{"formula": "CuHf₂Ge₂", "sg": "No. 12", "xc": "r2SCAN meta-GGA", "calculated band gap in the presence of spin-orbit coupling [eV]": 0.00}
{"formula": "PdPtSi2", "sg": "P21/m", "xc": "r2SCAN meta-GGA", "calculated band gap in the presence of spin-orbit coupling [eV]": 0.00}
{"formula": "BaPtGe3", "sg": "I4mm", "xc": "r2SCAN meta-GGA", "calculated band gap in the presence of spin-orbit coupling [eV]": 0.00}
{"formula": "Au2ZrGa", "sg": "I4/mmm", "xc": "r2SCAN meta-GGA", "calculated band gap in the presence of spin-orbit coupling [eV]": 0.00}
{"formula": "AgICl", "sg": "No. 12", "xc": "r2SCAN+rVV10", "calculated band gap in the presence of spin-orbit coupling [eV]": 0.00}
{"formula": "Ga₈PtLa₂", "sg": "No. 123", "xc": "r2SCAN meta-GGA", "calculated band gap in the presence of spin-orbit coupling [eV]": 0.00}
{"formula": "PtTi₆Sb₂", "sg": "No. 189", "xc": "r2SCAN meta-GGA", "calculated band gap in the presence of spin-orbit coupling [eV]": 0.00}
{"formula": "IrFeCr₂", "sg": "No. 47", "xc": "r2SCAN meta-GGA", "calculated band gap in the presence of spin-orbit coupling [eV]": 0.00}
{"formula": "Ba2BiGeS5", "sg": "Cmc21", "xc": "HSE06 hybrid DFT", "calculated band gap in the presence of spin-orbit coupling [eV]": 0.00}
{"formula": "IrTaTi₄", "sg": "No. 12", "xc": "r2SCAN meta-GGA", "calculated band gap in the presence of spin-orbit coupling [eV]": 0.00}
{"formula": "Pt₂Sr₂Ba", "sg": "No. 127", "xc": "r2SCAN meta-GGA", "calculated band gap in the presence of spin-orbit coupling [eV]": 0.00}
{"formula": "Cu₂AgTeSe₄", "sg": "No. 121", "xc": "r2SCAN+rVV10", "calculated band gap in the presence of spin-orbit coupling [eV]": 0.00}
{"formula": "Ir₅Fe", "sg": "No. 10", "xc": "r2SCAN meta-GGA", "calculated band gap in the presence of spin-orbit coupling [eV]": 0.00}
{"formula": "BiAuMg₄", "sg": "No. 123", "xc": "HSE06 hybrid DFT", "calculated band gap in the presence of spin-orbit coupling [eV]": 0.00}
{"formula": "NiIr3Ga3", "sg": "Cmmm", "xc": "r2SCAN meta-GGA", "calculated band gap in the presence of spin-orbit coupling [eV]": 0.00}
{"formula": "PbPd₂Li", "sg": "No. 225", "xc": "r2SCAN meta-GGA", "calculated band gap in the presence of spin-orbit coupling [eV]": 0.00}